Formula & Space group & System & Method & Remark & Migration barrier for 3D diffusion without ZPE correction [eV] & ZPE-corrected 3D migration barrier (ZPE from RPBE) [eV] \\
\hline
Fe & Im-3m, cubic & interstitial H (H_{i}) diffusion, ferromagnetic state & r2SCAN on rescaled RPBE geometries & the same calculation in RPBE missed its lab check on activation energies; this functional tends to overestimate metals' moments & 0.09 & 0.05 \\